- Fe3NiGa12 (Amm2): PBEsol mean distance from Fe to its 9 nearest neighbours 2.432 Å